Simulation summary

Crystal  Space group  Functional  Remark  Result
MgY₂Ag  I-4m2  OFR2  doubtful: it includes the strain energy of another functional's geometry  ΔE vs. P4mm order 13.77 meV/atom
Rh₂AgGe  Fm-3m  DFT (PBEsol)  -  DOS near EF (about ±0.4 eV) 0.521 states/eV per atom
TiFe2AlO6  P4/mmm  DFT (PBEsol)  doubtful  volume 10 Å³/atom
Al5Sb3Te3  Pmm2  mBJ  -  effective mass of electrons 0.24 m0